First-principles data

Within HSE06 hybrid DFT, LaAgTi2O6 (P4/mmm) is found to have a net spin moment of 0.00 μB/atom.

Within r²SCAN+rVV10, Cs₃AuO₂ (cesium gold oxide) (Ibam) is found to have a net spin moment of 0.00 μB/atom.

LiNiFeO₃ (lithium nickel iron oxide) (Imm2) was studied in r²SCAN linear response, where its Weiss temperature from linear-response exchange parameters equals -303 K.

Within r2SCAN meta-GGA, CrIr3B (P63/mmc) is found to have a calculated Eg of 0.00 eV.